formula  case  theory  remark  result
IrCl(CO)3 adsorbed on Si-terminated IrSi(011) (axes b < a < c) precovered with 7.6 CH3 per nm²  1.57 nm² cell  r2SCAN+rVV10//rev-vdW-DF2  the same calculation in rev-vdW-DF2 missed its lab check on clean surfaces; an adsorbed state may be short-lived  binding energy to the surface (negative if bound) -0.58 eV
Ir(CH2CHCH2)(CO)3 on H-precovered Ir(211) (5.5 H/nm²)  slab cell with a surface area of 1.82 nm²  rev-vdW-DF2  this method missed its lab check on clean surfaces; an adsorbed state may be short-lived; it may split as it lands  binding energy to the surface (negative if bound) -3.10 eV; adsorption energy penalty vs. the clean surface (positive = weaker binding) 0.87 eV
adsorbed AlH(CH3)2 on Al-terminated NiAl(100)  -  r2SCAN+rVV10//rev-vdW-DF2  the same calculation in rev-vdW-DF2 missed its lab check; some starts fell apart, so it may be short-lived  binding energy to the surface (negative if bound) -2.44 eV; ΔEf (vs. Al(s), CH4(g), H2(g)) -0.48 eV
SiHMe3 adsorbed on hydroxylated wurtzite ZnO(0001), with 5.6 bridging OH per nm²  0.92 intact molecules per nm²  rev-vdW-DF2//r2SCAN+rVV10  not checked against measurements; the slab has an unscreened polarization field; at best metastable, as a reacted form is lower in r2SCAN+rVV10  ΔE_ads (negative means binding) -0.40 eV
adsorbed BCl3 on bare amorphous HfO2  0.84 intact molecules per nm²  RPBE-D3//r2SCAN+rVV10  not checked against measurements; one small patch, and a learned potential made the glass; at best metastable, as a reacted form is lower in r2SCAN+rVV10  ΔE_ads (negative means binding) -1.64 eV
MoOCl4 on the (321) surface of molybdenum precovered with 7.2 CO species per nm²  slab cell with a surface area of 1.11 nm²  rev-vdW-DF2  this method missed its lab check on clean surfaces; the layer rearranges into a higher form than its reference, and a lower one may exist; it may split as it lands  binding energy to the surface (negative if bound) -4.49 eV; adsorption energy penalty vs. the clean surface (positive = weaker binding) 2.38 eV
Ru(C2H5)Cp(CO)2 adsorbed on Ru(10-15) precovered with 4.1 C2H5 per nm²  slab cell with a surface area of 1.69 nm²  optB88-vdW//rev-vdW-DF2  the same calculation in rev-vdW-DF2 missed its lab check on clean surfaces  binding energy to the surface (negative if bound) -1.92 eV
Al(CH3)2Cl adsorbed on Al/Rh-terminated RhAl(110) precovered with 15.8 Al per nm²  1.01 nm² cell  r2SCAN+rVV10//rev-vdW-DF2  the same calculation in rev-vdW-DF2 missed its lab check on clean surfaces  binding energy to the surface (negative if bound) -1.31 eV; adsorption energy penalty vs. the clean surface (positive = weaker binding) 0.55 eV
Ti(N(CH3)2)2Cl2 adsorbed on Si-terminated C54-TiSi2(111) precovered with 8.8 Cl per nm²  slab cell with a surface area of 1.36 nm²  rev-vdW-DF2  this method missed its lab check on clean surfaces; the surface itself rearranges; the layer rearranges into a lower form than its reference; the search may have missed a lower arrangement of the layer; may include a further rebuilding of the surface  binding energy to the surface (negative if bound) -0.55 eV
CH3 on acac-precovered Rh(211) (1.7 acac/nm²)  1.78 nm² cell, acac: acetylacetonate  RPBE//rev-vdW-DF2  the same calculation in rev-vdW-DF2 missed its lab check on clean surfaces  binding energy to the surface (negative if bound) -1.83 eV
Ru(EtCp)2 adsorbed on hydroxylated hexagonal La2O3(0001), with 10.0 OH per nm²  coverage 0.83 per nm², intact  ωB97M-V//r2SCAN+rVV10  not checked against measurements; one of several forms of this termination; the surface is metastable, as it has a lower form  ΔE_ads (negative means binding) -1.08 eV
MoCl5 adsorbed on 4H-SiC(0001) with monolayer H termination of the top Si atoms  1.02 intact molecules per nm²  RPBE-D3//r2SCAN+rVV10  not checked against measurements; the gap nearly closes, so it's sensitive to the cell and method  ΔE_ads (negative means binding) -0.42 eV
pyridine adsorbed on Si(111), with one OH on each top Si atom  coverage 0.87 per nm², intact  r2SCAN+rVV10  not checked against measurements; an idealized termination  ΔE_ads (negative means binding) -0.68 eV
F2 adsorbed on α-cristobalite SiO2(101) with 4.9 F per nm²  coverage 0.61 per nm², intact  RPBE-D3//r2SCAN+rVV10  not checked against measurements  ΔE_ads (negative means binding) -0.07 eV
AlMe2(OiPr) adsorbed on GaN(0001), with OH on three in four of the top Ga atoms and H2O on the rest  0.95 intact molecules per nm²  r2SCAN+rVV10  not checked against measurements; the slab has an unscreened polarization field; counts from the monomer, though the vapour can be largely dimers; the surface is metastable, as it has a lower form; at best metastable, as a reacted form is lower in r2SCAN+rVV10  ΔE_ads (negative means binding) -2.18 eV
SiCl4 on the Si-terminated CoSi2(111) surface with a precoverage of 3.4 Cp per nm²  slab cell with a surface area of 1.49 nm²  optB88-vdW//rev-vdW-DF2  the same calculation in rev-vdW-DF2 missed its lab check on clean surfaces; the search may have missed a lower arrangement of the layer  binding energy to the surface (negative if bound) -0.58 eV